First-principles data

PET-OMat-S (machine-learned potential) run on Co3PtNi3 (space group #160) finished: elastic stiffness c44 = 76.86 GPa, Voigt-Reuss-Hill Poisson ratio ν_VRH = 0.299, aggregate compressional wave velocity VP = 5.509 km s⁻¹, polycrystalline transverse sound velocity = 2.948 km s⁻¹, Debye temperature from elastic wave velocities = 431.1 K
MACE-MPA-0 (machine-learned potential) run on Fe2CoNi (space group P4/mmm) finished: elastic stiffness c44 = 95.51 GPa
PET-OMAD-S (machine-learned potential) run on B5AlSb6 (space group P3m1) finished: elastic stiffness c44 = 45.76 GPa
MACE-MPA-0 (machine-learned potential) run on Sr2AlBiO6 (space group #123) finished: elastic stiffness c44 = 78.15 GPa
PET-OMat-S (machine-learned potential) run on FePt2Pd (space group #123) (remark: not the ground state) finished: elastic stiffness c44 = 97.01 GPa, Voigt-Reuss-Hill Poisson ratio ν_VRH = 0.321, aggregate compressional wave velocity VP = 4.273 km s⁻¹, polycrystalline transverse sound velocity = 2.195 km s⁻¹, Debye temperature from elastic wave velocities = 298.1 K
PET-MAD-S 1.6 (machine-learned potential) run on SbVC2 (space group P63mc) finished: elastic stiffness c44 = 37.48 GPa, Voigt-Reuss-Hill Poisson ratio ν_VRH = 0.333, aggregate compressional wave velocity VP = 6.231 km s⁻¹, polycrystalline transverse sound velocity = 3.118 km s⁻¹, Debye temperature from elastic wave velocities = 433.0 K
MACE-MPA-0+D3(BJ) (machine-learned potential) run on CsRbPb2Br6 (space group #123) finished: elastic stiffness c44 = 3.72 GPa
r²SCAN run on Mn (space group #225) finished: elastic stiffness c44 = 195.1 GPa, Voigt-Reuss-Hill Poisson ratio ν_VRH = 0.307, aggregate compressional wave velocity VP = 7.505 km s⁻¹, polycrystalline transverse sound velocity = 3.963 km s⁻¹, Debye temperature from elastic wave velocities = 603.3 K [expt.: Mn (A12, I-43m): transverse speed of sound 3280 m/s; Mn (I-43m): Debye temperature 400 K (calorimetric, heat capacity Debye fit); Mn (α, I-43m): longitudinal speed of sound 5560 m/s (293 K); Mn (α, complex cubic, I-43m): Poisson's ratio 0.24]
PET-MAD-S 1.6 (machine-learned potential) run on Ti3Mo3C2N4 (space group #156) finished: elastic stiffness c44 = 205.4 GPa, Voigt-Reuss-Hill Poisson ratio ν_VRH = 0.248, aggregate compressional wave velocity VP = 8.582 km s⁻¹, polycrystalline transverse sound velocity = 4.968 km s⁻¹, Debye temperature from elastic wave velocities = 758.7 K
MACE-MPA-0 (machine-learned potential) run on NbZr2O6 (space group #164) finished: elastic stiffness c44 = 148.6 GPa
PET-OMat-S (machine-learned potential) run on GeHf5N8 (space group #82) (remark: doubtful: the cell is unstable against strain in DFT) finished: elastic stiffness c44 = 70.20 GPa, Voigt-Reuss-Hill Poisson ratio ν_VRH = 0.370
GFN1-xTB (tight binding) run on SiSn (space group P-6m2) finished: elastic stiffness c44 = 19.29 GPa, Voigt-Reuss-Hill Poisson ratio ν_VRH = 0.348, empirically estimated Vickers hardness = 3.538 GPa, aggregate compressional wave velocity VP = 4.745 km s⁻¹, polycrystalline transverse sound velocity = 2.289 km s⁻¹, Debye temperature from elastic wave velocities = 254.5 K
PET-OMat-S (machine-learned potential) run on MnCr2TiO6 (space group #146) finished: elastic stiffness c44 = 82.71 GPa, Voigt-Reuss-Hill Poisson ratio ν_VRH = 0.292, aggregate compressional wave velocity VP = 7.815 km s⁻¹, polycrystalline transverse sound velocity = 4.234 km s⁻¹, Debye temperature from elastic wave velocities = 637.8 K
GGA-PBEsol run on LiPd2Sb (space group #225) finished: elastic stiffness c44 = 62.49 GPa, Voigt-Reuss-Hill Poisson ratio ν_VRH = 0.379
SevenNet-0 (machine-learned potential) run on Pd2Co3 (space group #139) finished: elastic stiffness c44 = 108.8 GPa
PET-OMAD-S (machine-learned potential) run on Ge3As4 (space group P63/m) finished: elastic stiffness c44 = 19.64 GPa, Voigt-Reuss-Hill Poisson ratio ν_VRH = 0.307, aggregate compressional wave velocity VP = 3.546 km s⁻¹, polycrystalline transverse sound velocity = 1.872 km s⁻¹, Debye temperature from elastic wave velocities = 210.2 K
PET-MAD-S 1.6 (machine-learned potential) run on CaMgBiF (space group #129) finished: elastic stiffness c44 = 21.83 GPa, Voigt-Reuss-Hill Poisson ratio ν_VRH = 0.286, aggregate compressional wave velocity VP = 3.802 km s⁻¹, polycrystalline transverse sound velocity = 2.082 km s⁻¹, Debye temperature from elastic wave velocities = 245.4 K
PET-OMAD-S (machine-learned potential) run on SnAl7 (space group #123), fixed GaAl7 cell finished: elastic stiffness c44 = 37.79 GPa
GGA-PBE run on LuPd3 (space group Pm-3m) finished: elastic stiffness c44 = 77.27 GPa, Voigt-Reuss-Hill Poisson ratio ν_VRH = 0.310, aggregate compressional wave velocity VP = 4.221 km s⁻¹, polycrystalline transverse sound velocity = 2.214 km s⁻¹, Debye temperature from elastic wave velocities = 285.9 K
PET-OMat-S (machine-learned potential) run on LuLaIr6B4 (space group #191) finished: elastic stiffness c44 = 119.1 GPa
EAM (force field) run on CoPtNi6 (space group #123) finished: elastic stiffness c44 = 112.3 GPa, Voigt-Reuss-Hill Poisson ratio ν_VRH = 0.330, aggregate compressional wave velocity VP = 5.111 km s⁻¹, polycrystalline transverse sound velocity = 2.577 km s⁻¹, Debye temperature from elastic wave velocities = 384.9 K
MACE-MPA-0 (machine-learned potential) run on Th2BiO2I (space group P4mm) finished: elastic stiffness c44 = 48.67 GPa, Voigt-Reuss-Hill Poisson ratio ν_VRH = 0.224, aggregate compressional wave velocity VP = 3.158 km s⁻¹, polycrystalline transverse sound velocity = 1.884 km s⁻¹, Debye temperature from elastic wave velocities = 219.9 K
GGA-PBEsol run on β-brass (ZnCu) (space group #221) finished: elastic stiffness c44 = 97.89 GPa, Voigt-Reuss-Hill Poisson ratio ν_VRH = 0.369 [expt.: C44 82 GPa (B2, single crystal, 298 K), Poisson's ratio 0.356 (298 K, adiabatic, Hill average of single-crystal elastic constants, ultrasonic)]
GGA-PBEsol run on NaKHgTe2 (space group #115) (remark: doubtful) finished: elastic stiffness c44 = 1.75 GPa, Voigt-Reuss-Hill Poisson ratio ν_VRH = 0.438, aggregate compressional wave velocity VP = 2.434 km s⁻¹, polycrystalline transverse sound velocity = 0.808 km s⁻¹, Debye temperature from elastic wave velocities = 82.62 K
rev-vdW-DF2 run on In3P2As (space group #119) finished: elastic stiffness c44 = 35.85 GPa, Voigt-Reuss-Hill Poisson ratio ν_VRH = 0.292, empirically estimated Vickers hardness = 4.093 GPa, aggregate compressional wave velocity VP = 4.360 km s⁻¹, polycrystalline transverse sound velocity = 2.362 km s⁻¹, Debye temperature from elastic wave velocities = 260.2 K
rVV10 run on SnTiS2Se2 (space group P3m1) finished: elastic stiffness c44 = 8.20 GPa, Voigt-Reuss-Hill Poisson ratio ν_VRH = 0.275
PW91 run on ordered Na0.75Li0.25I (space group #215) finished: elastic stiffness c44 = 0.35 GPa, Voigt-Reuss-Hill Poisson ratio ν_VRH = 0.475, aggregate compressional wave velocity VP = 2.075 km s⁻¹, polycrystalline transverse sound velocity = 0.450 km s⁻¹, Debye temperature from elastic wave velocities = 43.76 K
PET-MAD-S 1.6 (machine-learned potential) run on Pb3C2Ge (space group I-4m2) finished: elastic stiffness c44 = 35.22 GPa
PET-OMat-S (machine-learned potential) run on CrTi6C4Al (space group #187) finished: elastic stiffness c44 = 90.00 GPa, Voigt-Reuss-Hill Poisson ratio ν_VRH = 0.258, aggregate compressional wave velocity VP = 8.333 km s⁻¹, polycrystalline transverse sound velocity = 4.761 km s⁻¹, Debye temperature from elastic wave velocities = 680.2 K
MACE-MPA-0 (machine-learned potential) run on MoZrN2 (space group #194) finished: elastic stiffness c44 = 116.8 GPa, Voigt-Reuss-Hill Poisson ratio ν_VRH = 0.324, aggregate compressional wave velocity VP = 7.940 km s⁻¹, polycrystalline transverse sound velocity = 4.056 km s⁻¹, Debye temperature from elastic wave velocities = 605.7 K
MACE-MPA-0 (machine-learned potential) run on MgB2ZrO6 (space group #148) finished: elastic stiffness c44 = 59.66 GPa, Voigt-Reuss-Hill Poisson ratio ν_VRH = 0.267, aggregate compressional wave velocity VP = 7.783 km s⁻¹, polycrystalline transverse sound velocity = 4.391 km s⁻¹, Debye temperature from elastic wave velocities = 668.3 K
PET-MAD-S 1.6 (machine-learned potential) run on Ir2GaSb (space group P-6m2) finished: elastic stiffness c44 = 102.8 GPa